{"formula": "NbSiC2", "sg": "P3m1", "xc": "PET-OMat-S (machine-learned potential)", "compression modulus [GPa]": 190}
{"formula": "Pb₂SnTiO₆", "sg": "P4/mmm, tetragonal", "xc": "hybrid DFT (HSE06)", "theoretical minimum direct energy gap [eV]": 3.060}
{"formula": "InGaAl₂Sb₄", "sg": "P-4m2, tetragonal", "xc": "DFT (r2SCAN)", "E_f [eV atom⁻¹]": -0.24}
{"formula": "TaMoS₄", "sg": "P-6m2, hexagonal", "xc": "PBE+D3(BJ)", "elastic constant C33 [GPa]": 66.51, "elastic constant C44 [GPa]": 13.40}